Calculated properties

crystal	symmetry	method	remark	energy of mixing from GaAl3N4 and GaIn3N4 in the Pmn21 structure [meV/atom]
ordered Ga0.25Al0.125In0.625N	P1, No. 1	BEEF-vdW	-	16.72
ordered Ga0.25Al0.25In0.5N	Pc, No. 7	LDA	doubtful: it includes the strain energy of another functional's geometry	4.365